First-principles data

crystal & space group & method & remark & result \\
\hline
K3CrAs2 & Ibam & r2SCAN & - & magnetization M 0.50 Bohr magnetons per atom \\
Tl$_{2}$SiS$_{3}$ & C2/m, #12 & r2SCANh & - & heat of formation -0.71 eV/atom \\
ThMnCoGe$_{2}$ & I4/mmm, #139 & r2SCAN & the magnetic order is undecided & maximum local magnetic moment 3.89 Bohr magnetons; net magnetization 0.49 T; absolute spin polarisation at the Fermi level 22 %; energy gain of the FM state over the most stable alternative spin configuration 3 meV per magnetic atom \\
MnFeRe$_{2}$O$_{8}$ & P$\bar{1}$, #2 & r2SCAN+U & - & cell volume per atom 11.3 Å³/atom \\
cesium hexafluoroaluminate & Fm$\bar{3}$m, #225 & PBE & - & volumetric mass density 4.29 g/cc; energy relative to the most stable decomposition products -19 meV per atom; atomization energy per atom 4.38 eV/atom \\
Bi2TiO5 & I4mm & r2SCAN+rVV10 & - & heat of formation -1.98 eV/atom \\
NS2O2 & Cm & HSE06 & - & calculated band-gap energy 2.41 eV \\
Pb$_{3}$Te$_{2}$Se & Imm2, #44 & r2SCAN+rVV10 & - & magnetization M 0.00 Bohr magnetons per atom \\
MnO(OH) & P212121 & r2SCAN+U & - & maximum local magnetic moment 3.49 Bohr magnetons; net magnetization 1.41 T; energy gain of the FM state over the most stable alternative spin configuration 26 meV per magnetic atom \\
TaHS2 & P3m1 & PBE & - & heat of formation -0.71 eV/atom \\
Gd4ScN5 & R-3m & r2SCAN & - & volumetric mass density 8.48 g/cc; energy relative to the most stable decomposition products 51 meV per atom; atomization energy per atom 6.21 eV/atom; electronic density of states at the Fermi level N(E$_{F}$) 0.03 per eV per atom \\
AgUVO$_{6}$ & P2$_{1}$/c, #14 & r2SCAN+U & - & heat of formation -2.38 eV/atom \\